Simulation summary

compound	space group	case	functional	computed band gap [eV]
Ag7Sn	Fm-3m	+0.5% biaxial strain in the (111) plane	HSE06 hybrid DFT	0.0
Sr2Au3Ge	R-3m	-	HSE06 hybrid DFT	0.0
LiBiOSe	P4/nmm	-1.5% biaxial strain in the (001) plane	AM05+SOC	1.2
ScAg5	P4/mmm	-	LDA (VWN)	0.0